DFT results

1. CrMn2Ir3 (Amm2), on the lattice of CrIr3Ru2: vdW-DF2 (remark: doubtful) net moment 0.15 μB/atom
2. rhombohedral PbVF$_{6}$ (R$\bar{3}$m): DFT (PBEsol) net moment 0.12 μB/atom
3. rhombohedral MgTi$_{3}$Cu$_{4}$ (R$\bar{3}$m): rMS-RPBEl net moment 0.30 μB/atom
4. KAg2MnO3 (Pnma): PBE+U net moment 0.57 μB/atom
5. orthorhombic Mn$_{2}$IrO$_{4}$ (Imma), Imma order with 62% unlike pairs: hybrid DFT (HSE06) (remark: not the ground state) net moment 1.14 μB/atom
6. tetragonal MnFePd$_{2}$Ni$_{4}$ (P4/mmm), +1% biaxial strain in the (001) plane: DFT (PBEsol) net moment 1.23 μB/atom
7. cubic LuMn$_{4}$Cu$_{3}$O$_{12}$ (Im$\bar{3}$), on the lattice of LuV4Cu3O12: hybrid DFT (HSE06) (remark: doubtful) net moment 0.50 μB/atom
8. tetragonal HfFeNi$_{6}$ (P4/mmm): DFT (PBEsol) net moment 0.59 μB/atom